| crystal | space group | system | expt. | theory | remark | result |
|---|---|---|---|---|---|---|
| orthorhombic zinc | Fmmm | - | - | DFT (PBE) | - | density of states within about 0.2 eV of the Fermi level 0.240 states/eV per atom |
| cubic HfO2 | Fm-3m | - | a = 5.08 Å (cubic fluorite), density 10.43 g/cm³ (cubic) | DFT (PBEsol) | - | lattice constant a 5.021 Å; density 11.05 g/cm³; mean distance to the nearest neighbour 2.174 Å |
| gray tin (tin) | - | uniaxially strained by +1.5% along [111] | - | DFT (PBEsol) | - | density of states within about 0.2 eV of the Fermi level 0.071 states/eV per atom; energy relative to the unstrained cell 1.202 meV/atom; uniaxial stress, positive in tension 0.905 GPa |
| LaCu4Al8 | I4/mmm | - | - | rev-vdW-DF2 | - | density of states within about 0.4 eV of the Fermi level 0.287 states/eV per atom |
| TiO2(B) | C2/m | +2% uniaxial strain along [010], other dimensions held | - | DFT (PBE) | - | mean distance to the nearest neighbour 1.878 Å; shortest distance from Ti to its first shell of neighbours 1.781 Å; longest distance from Ti to its first shell of neighbours 2.160 Å |
| In4Se3S | P3m1 | - | - | optB88-vdW | - | theoretical band gap 0.37 eV |
| SnSi2O6 | C2 | +1.2% biaxial strain in the (100) plane | - | DFT-LDA | - | theoretical smallest direct gap 3.413 eV |
| MoS2 | - | sheet, -0.8% uniaxial strain in its plane, at right angles to a shortest lattice vector | - | DFT-LDA | - | lowest optical phonon at the zone centre (negative if imaginary) 288.6 cm⁻¹ |
| wurtzite zinc sulfide | - | -3% strain along the [11-20] axis, no transverse cell relaxation | - | DFT (PBEsol) | - | energy relative to the unstrained cell 7.564 meV/atom; uniaxial stress, positive in tension -4.022 GPa |
| monoclinic PtVS2Se2 | C2/m | - | - | rVV10 | - | net moment 0.19 μB/atom |
| cubic YAgCs2Cl6 | Fm-3m | (001) plane strained biaxially by +2%, remaining dimensions unchanged | - | DFT (PBEsol) | - | lowest optical phonon at the zone centre (negative if imaginary) 12.58 cm⁻¹; mean electronic relative permittivity 3.227; long-wavelength refractive index (mean over directions) 1.796; birefringence (extraordinary less ordinary index) 0.011 |
| monoclinic NiCo3Ge2 | Pm | - | - | vdW-DF-cx | - | net moment 0.19 μB/atom |
| trigonal Li2SbOF5 | P31 | - | - | DFT (PBE) | - | lattice constant a 5.093 Å; lattice constant c 13.86 Å; density 3.947 g/cm³; mean distance to the nearest neighbour 1.935 Å; shortest distance from O to its first shell of neighbours 1.853 Å; longest distance from O to its first shell of neighbours 1.907 Å |
| hexagonal zinc telluride | P6422 | - | - | MACE-MPA-0 (machine-learned potential) | - | lowest optical phonon at the zone centre (negative if imaginary) 45.11 cm⁻¹ |
| ZrCuInBi | P4/nmm | - | - | DFT (PBE) | - | density of states within about 0.2 eV of the Fermi level 0.440 states/eV per atom |
| cubic Pd3Mg3As4 | P-43m | uniaxially strained by -0.8% along [111] | - | MACE-MPA-0 (machine-learned potential) | - | volume 21.5 Å³/atom |
| tetragonal Ni2NH | P-4m2 | keeping the Ni2NF lattice | - | DFT (PBEsol) | - | theoretical band gap 0.00 eV |
| trigonal WTaN2 | P3m1 | - | - | DFT-LDA | - | density of states within about 0.2 eV of the Fermi level 0.757 states/eV per atom; mean Fermi velocity 2.724 10⁵ m/s |
| antimony trisulfide | - | two-dimensional crystal, strained -2% along both in-plane axes | - | DFT (PBE) | - | theoretical smallest direct gap 1.412 eV |
| Mg3Cd4HgSe8 | Pm | +2% biaxial strain in the (010) plane | - | revPBE+D3 | - | volume 27.7 Å³/atom |
| WMoC2 | Pmm2 | - | - | PET-MAD-S 1.6 (machine-learned potential) | - | energy of formation -0.21 eV/atom |
| hexagonal rubidium telluride | P63/mmc | - | - | HSE06 hybrid DFT | - | theoretical smallest direct gap 2.542 eV |
| rhombohedral NbBiLi2O6 | R3 | biaxially strained by -1% in the (10-10) plane | - | DFT (PBE) | doubtful | hole mass (harmonic mean over directions) 2.568 m_e |
| monoclinic ScGaN2 | Cm | - | - | PET-MAD-S 1.6 (machine-learned potential) | - | energy of formation -1.23 eV/atom |